Simulation summary

tetragonal Cs$_2$I$_6$InLi (P4/mmm), at 2 GPa; DFT-PBEsol; change in volume: -9.685 %
tetragonal Bi$_2$SnTe$_4$ (I$\bar{4}$m2), at 3 GPa; DFT-PBE; change in volume: -6.835 %
Hg3S2Se (P3m1), at 6 GPa; DFT-PBE; change in volume: -9.453 %
tetragonal Br$_4$CMg$_4$ (I4/mmm), at 1.5 GPa; DFT-r2SCAN; change in volume: -2.466 %
CsVMo2O8 (P-3m1), at 2 GPa; DFT-PBEsol; change in volume: -6.252 %
Fe3Co3Ga2C (P4mm), at 3 GPa; DFT-PBE; change in volume: -1.600 %
Ti (P6/mmm), at 3 GPa; DFT-PBE; change in volume: -2.543 %
Ta4WN4Cl4 (P3m1), at 2 GPa; rev-vdW-DF2; change in volume: -4.527 %